Computed values

Q: What does r2SCAN give for NaRh$_{3}$B$_{2}$ (space group P6/mmm)?
A: The formation energy from the elements is -0.41 eV/atom.

Q: What does r2SCAN+U give for MnPdF$_{4}$ (space group I4$_{1}$md)?
A: The formation energy from the elements is -2.19 eV/atom.

Task: estimate the PBE result for NaAlPCl7 (space group R3).
Answer: formation energy from the elements -1.28 eV/atom

Q: What does r2SCAN give for MoMnP (space group P21/m)?
A: The formation energy from the elements is -0.46 eV/atom.

Q: What does r2SCAN give for Ni3Bi2S2 (space group Cmcm) (no spin)?
A: The formation energy from the elements is -0.30 eV/atom.

Task: estimate the r2SCAN+rVV10 result for Si2CNF (space group P3m1).
Answer: formation energy from the elements -1.33 eV/atom

Q: What does r2SCAN+U give for Tl$_{2}$Cr$_{3}$F$_{9}$ (space group P1)?
A: The formation energy from the elements is -2.58 eV/atom.

Q: What does r2SCAN+rVV10 give for Ca$_{2}$Bi (space group P-62m)?
A: The formation energy from the elements is -0.85 eV/atom.

Task: estimate the r2SCAN+rVV10 result for NaRuIF$_{5}$ (space group P-1).
Answer: formation energy from the elements -2.01 eV/atom

Q: What does r2SCAN+U give for Li$_{4}$Ni$_{3}$F$_{12}$ (space group P-1)?
A: The formation energy from the elements is -2.50 eV/atom.

Q: What does r2SCAN+rVV10 give for SrPb$_{4}$Te$_{5}$ (space group I4/mmm)?
A: The formation energy from the elements is -0.79 eV/atom.

Task: estimate the PBE result for LuRu$_{2}$B$_{6}$ (space group Immm).
Answer: formation energy from the elements -0.37 eV/atom